According to RPBE at r2SCAN's lattice, the oxygen-germanium pair (Oᵢ–Ge_Si) in low quartz (SiO₂) (charge +2, C1 symmetry) has an O–O bond length at the defect of 1.244 Å.